First-principles data

r²SCAN+rVV10 gives R-3m Bi2Se3(0001) on R-3 NiTiO3(0001) a work of separation of 0.468 J/m^2, a shortest interatomic distance across the interface of 2.69 Å and an interface dipole potential step ΔV of 0.0474 eV. r²SCAN+rVV10 predicts that the cubic TiC(100)/fcc Au(111) interface, fit 3 has a work of separation of 1.74 J/m^2, a shortest interatomic distance across the interface of 2.20 Å and a ΔΦ (film relative to the substrate) of -0.700 eV. r²SCAN+rVV10 predicts that the cubic CrN(100)/zircon-type NbBO4(100) interface has a work of separation of 1.30 J/m^2, a shortest interatomic distance across the interface of 1.97 Å and an interface dipole potential step ΔV of -1.20 eV. r²SCAN+rVV10 gives the hexagonal WN(0001)/cubic Nb3Pt(110) interface, fit 3 a work of separation of 5.90 J/m^2, a shortest interatomic distance across the interface of 2.62 Å and a ΔΦ (film relative to the substrate) of 1.25 eV. r²SCAN+rVV10 gives Ir(111) on YF3(001) (β-YF3 structure) (remark: this method failed a lab check: a work of adhesion's change between two substrates) a work of separation of 0.690 J/m^2, an adhesion work (no more than twice the surface energy of the metal) of 0.691 J/m^2 and a Young's contact angle of 140 deg. r²SCAN+rVV10 predicts that the tetragonal AlGaAs2(100) [zincblende (110)]/CsCl-type TlCl(100) interface has a work of separation of 0.233 J/m^2, a shortest interatomic distance across the interface of 3.02 Å and an interface dipole potential step ΔV of 0.489 eV. r²SCAN+rVV10 predicts that the tetragonal FeNi(100)/cubic Fe3O4(110) interface has a work of separation of 2.53 J/m^2, a shortest interatomic distance across the interface of 1.86 Å and a ΔΦ (film relative to the substrate) of -1.24 eV. r²SCAN+rVV10 gives the hexagonal YCuO2(11-20)/orthorhombic AlInN2(010) [wurtzite (10-10)] interface a work of separation of 1.59 J/m^2, a shortest interatomic distance across the interface of 2.22 Å and an interface dipole potential step ΔV of -0.962 eV. r²SCAN+rVV10 predicts that the trigonal Si3N4(10-10)/hexagonal CaP(10-10) interface has a work of separation of 2.77 J/m^2, a shortest interatomic distance across the interface of 2.19 Å and an interface dipole potential step ΔV of 1.83 eV. r²SCAN+rVV10 predicts that the tetragonal CuInS2(110)/tetragonal BaTiO3(110) interface has a work of separation of 1.21 J/m^2, a shortest interatomic distance across the interface of 2.25 Å and an interface dipole potential step ΔV of 1.28 eV. r²SCAN+rVV10 gives the tetragonal Na2HgO2(110)/cubic CdTe(110) interface a work of separation of 0.479 J/m^2, a shortest interatomic distance across the interface of 2.29 Å and an interface dipole potential step ΔV of -0.988 eV. r²SCAN+rVV10 gives the cubic InSb(110)/thortveitite-type In2Si2O7(010) interface a work of separation of 1.17 J/m^2, a shortest interatomic distance across the interface of 2.15 Å and an interface dipole potential step ΔV of 0.105 eV.